| Formula | Space group | System | Functional | Result |
|---|---|---|---|---|
| CrRhO3 | R-3 | - | HSE | heat of formation -1.6 eV per atom |
| MgGa₂SiAs₄ | I4̄2m, No. 121 | (001) slab | r2SCAN+rVV10 | surface energy per unit area 1.0 J m-2 |
| Mn₅Ge₃ | P6₃/mcm, No. 193 | - | r²SCAN | heat of formation -0.2 eV per atom |
| Mg₃Ni₂ | P4/mbm, No. 127 | - | r²SCAN | shear modulus G 30 GPa; Young's modulus 79 GPa |